Crystal & Space group & System & Method & Ionization potential [eV] \\
\hline
rhombohedral Li$_{4}$BaAs$_{2}$ & R$\bar{3}$m & (10$\bar{1}$1) facet, t$_{film}$ = 11.4 Å & HISS & 3.54 \\
trigonal Pb$_{2}$CdSe$_{3}$ & P$\bar{3}$m1 & (10$\bar{1}$0) facet, t$_{film}$ = 7.3 Å & DFT-PBEsol & 4.87 \\
CoTiRhSe4 & Cm & (010) surface, 7.0 Å film & DFT-PBEsol & 5.02 \\
rhombohedral AgF$_{2}$H & R$\bar{3}$m & (11$\bar{2}$0) facet, t$_{film}$ = 7.4 Å & DFT (r2SCAN) & 6.26 \\